First-principles data

crystal & case & method & remark & result \\
\hline
a-C:H (36 at.% H, C96H54) & reaction C=C + HCl → C(Cl)-CH of one molecule with one C=C bond, at one 1.36 Å bond picked as typical, with the attacked C bonded to 3 C, and the double bond's other C to 3 C at angles of 117° and 117° to the bond, at the transition state & r2SCAN+rVV10 & the glass is a bond-switching model; a higher saddle may lie on the way & imaginary wavenumber ν̃‡ with the spectator glass atoms fixed 141 cm⁻¹; distance from the attacked C to the double bond's other C 1.50 Å; d(C–Cl) between the attacked atom and the Cl from the molecule 2.62 Å; distance between the attacking molecule's chlorine and the transferring hydrogen 1.96 Å; distance from the double bond's other C to the transferred H 1.09 Å \\
non-crystalline GeSe2 & reaction Ge-Se + H2 → Ge-H + H-Se of one molecule with one Ge-Se bond, at one 2.53 Å bond picked for a low transition state, with the attacked Ge bonded to 3 Se, and the leaving Se to 2 Ge at an angle of 89° to the bond, at the transition state & r2SCAN+rVV10 & a learned potential made the glass & imaginary wavenumber ν̃‡ with the spectator glass atoms fixed 121 cm⁻¹; distance between the attacked Ge and the leaving Se 4.50 Å; Ge–H distance (attacked atom to the molecule's attacking atom) 2.02 Å; distance of the transferred hydrogen from the incoming molecule's attacking hydrogen 0.80 Å; distance of the transferred hydrogen atom from the leaving selenium atom 2.24 Å \\